| Formula | Space group | System | Functional | Remark | Result |
|---|---|---|---|---|---|
| IrCoRhAl4 | Amm2 | - | OFR2 | - | volume 14.0 Å³/atom |
| Pd2Si | P31m | Re substituting for Si (site 2 of 2), 1 in 9 | HISS | - | density of states within about 0.4 eV of the Fermi level 0.207 states/eV per atom |
| As3 Fe2 Zr4 | Amm2 | - | r2SCAN | - | calculated band gap 0.00 eV |
| Al1 Pd6 | R-3 | - | SevenNet-0 (machine-learned potential) | - | volume 15.2 Å³/atom |
| (10-10) B3 Os2 surface | P63/mmc | 10.1 Å thick film | PBEsol | - | density of states within about 0.2 eV of the Fermi level 0.268 states/eV per atom |
| (1 1 0) Mg3 Ru2 Y4 surface | P2/m | 6.8 Å thick film | HSE06 | - | density of states within about 0.2 eV of the Fermi level 0.570 states/eV per atom |
| Cd4S3Te | Cm | (010) surface, 8.5 Å film | HISS+SOC | - | calculated band gap 2.80 eV |
| Ba3Fe2ZnO9 | P-3m1 | - | r2SCAN | - | density of states within about 0.4 eV of the Fermi level 0.274 states/eV per atom; spin polarisation near the Fermi level -29.28 %; largest spin moment on one atom 2.692 μB |
| (1 1 0) Hf3 N4 Zr2 surface | C2/m | 6.0 Å thick film | PBEsol | - | density of states within about 0.2 eV of the Fermi level 0.585 states/eV per atom |
| (0 1 0) K1 Na1 Pd1 S2 surface | Cmc21 | 11.0 Å thick film | r2SCAN | - | calculated smallest direct gap 0.786 eV |
| (0 1 0) As1 Ni1 Sc2 surface | Amm2 | 9.1 Å thick film | r2SCAN | - | density of states within about 0.2 eV of the Fermi level 0.832 states/eV per atom |
| MoCo3Ni4 | I4/mmm | (100) surface, 8.7 Å film | HISS | - | calculated band gap 0.00 eV |
| F6 In1 Mo1 | R-3 | niobium substituting for molybdenum (Nb(Mo)), sublattice concentration 1/4 | PBEsol | doubtful: two programs disagree under PBEsol | substitution energy -1.69 eV |
| (1 0 0) B1 H4 K1 surface | P42/nmc | 9.3 Å thick film | HSE06 | - | calculated smallest direct gap 6.493 eV |
| Au3Ga2Al | Pmmn | (001) surface, 10.5 Å film | N12 | - | density of states within about 0.2 eV of the Fermi level 0.265 states/eV per atom |
| (1 0 0) Hf1 Mg1 Zn1 surface | P4/nmm | 4.8 Å thick film | PBEsol | - | work function 3.49 eV |